Simulation summary

Ge solute at the hcp Ru Σ7 (0001) twist grain boundary, area per solute atom of 1.33 nm² by GGA-PBEsol (remark: the same calculation in r2SCAN missed its lab check) → segregation energy at the preferred site with respect to the substitutional position in bulk Ru (negative = exothermic) -0.72 eV